At the r2SCAN molecular dynamics level, the recoil ejection of Br from the surface of initially bare amorphous InGaZnO4, then modified (added HBr: 6.0 per nm²) (kick along the outward normal to the Br atom, which has 1 Br-Zn bond to the surface and is outermost, 1.16 nm² cell at 0 K, one trajectory after a recoil of 4.982 eV) (remark: a learned potential made the glass) shows a peak restoring force on Br of 2.01 eV/Å, a bromine height increase Δh at peak force of 0.78 angstrom, a polar ejection angle θ as the Br clears the surface of 22 °, a surface-parallel component of the Br kinetic energy at escape of 0.12 eV, a total kinetic energy of the slab atoms at the moment the Br comes clear of 0.49 eV and a largest substrate-atom displacement u_max at the instant the emitted Br gets clear of 0.52 angstrom.